{"compound": "Ti4NbSbO13", "space_group": "P2/m", "method": "r2SCAN+U", "formation energy [eV/atom]": -2.9}
{"compound": "Rh2FeGa", "space_group": "I4/mmm", "method": "DFT (r2SCAN)", "formation energy [eV/atom]": -0.6}
{"compound": "RhZnAl2", "space_group": "P6_3/mmc", "method": "DFT (r2SCAN)", "net magnetic moment [μB/atom]": 0.0}
{"compound": "Pt9Au5GeB2", "space_group": "P31m", "system": "(0001) face, slab: large", "method": "RPBE", "remark": "relaxed again to a volume 9% larger than its try's", "adsorption energy of C by RPBE [eV]": 3.68, "adsorption energy of CH3 by RPBE [eV]": 1.01, "adsorption energy of C less that of CH3 by RPBE [eV]": 2.67}
{"compound": "Li2SrBr4", "space_group": "P4122", "system": "(001) surface", "method": "DFT (r2SCAN)", "surface energy [J/m2]": 0.2}
{"compound": "MoFeP", "space_group": "Pnma", "system": "(210) face", "method": "RPBE", "remark": "on (210), next to Fe and Mo", "barrier to splitting adsorbed N2 in RPBE [eV]": 1.39, "barrier to splitting gaseous N2 in RPBE [eV]": 1.04, "energy of N2's fragments side by side in RPBE [eV]": 0.50, "transition-state energy for splitting N2 in RPBE [eV]": 1.04}
{"compound": "CsTaW6S14", "space_group": "P-6", "method": "r2SCAN+rVV10", "formation energy [eV/atom]": -1.0}
{"compound": "alpha-disodium molybdate", "method": "r2SCANh", "computed least direct gap [eV]": 5.83, "density [g/cm³]": 3.70, "energy above competing phases [meV/atom]": -105, "experiment": "optical gap 4.57 eV (absorption edge from [F(R)hv]^2 plot, UV-Vis diffuse reflectance), density 3.6 g/cm³ (cubic, H1_1 type)"}